DFT results

rVV10 run on orthorhombic CoSeBr (Pmmn, #59), neutral Co on the Se site, 24-atom cell finished: average DOS within approximately ±0.4 eV of the Fermi level = 0.600 states/eV per atom, DOS spin polarization near E_F = -11.91 %, total spin moment m_s of the cell = 2.441 Bohr magnetons, largest on-site spin moment = 1.637 Bohr magnetons
r²SCAN+rVV10 run on monoclinic AuAgSn₄ (C2/m, #12) finished: average DOS within approximately ±0.4 eV of the Fermi level = 0.404 states/eV per atom
OFR2 run on orthorhombic Ti₄Ni₂P₃ (Amm2, #38), neutral vacancy on the Ti sublattice (site 2 of 3), 36-atom cell finished: average DOS within approximately ±0.4 eV of the Fermi level = 0.644 states/eV per atom
r²SCAN+D3(BJ) run on monoclinic Hf₂Pt₂Se₅Te₃ (Pm, #6), neutral vacancy on the Te sublattice (site 3 of 3), 24-atom cell finished: average DOS within approximately ±0.4 eV of the Fermi level = 0.243 states/eV per atom